Calculated properties

## AuBSe2 [I-42d]
LDA results
average electron effective mass: 0.08 mₑ

## LiZn2AlS4 [I-42m]
TM results
average electron effective mass: 0.25 mₑ

## Rb2ZrCl4Br2 [I4/mmm]
HSE results
remark: doubtful
average electron effective mass: 1.65 mₑ

## Mg2Zn2SeTe3 [Cm]
r²SCAN+D3(BJ)-ATM results
average electron effective mass: 0.18 mₑ

## BaSeBr [Immm]
r²SCAN results
average electron effective mass: 0.55 mₑ

## SrCd2F6 [P-31m]
GGA-PBEsol results
average electron effective mass: 0.55 mₑ

## K2PtF6 [Fm-3m]
GGA-PBEsol results
average electron effective mass: 1.82 mₑ

## Zn2As3Br [C2/c]
GGA-PBEsol results
average electron effective mass: 0.25 mₑ